DFT results

baddeleyite-type hafnia / PBE / shortest distance from O to its first shell of neighbours: 2.045 Å / longest distance from O to its first shell of neighbours: 2.256 Å
TiVO₄ (P2₁/m, no. 11) / PBEsol / shortest distance from O to its first shell of neighbours: 1.697 Å / longest distance from O to its first shell of neighbours: 1.977 Å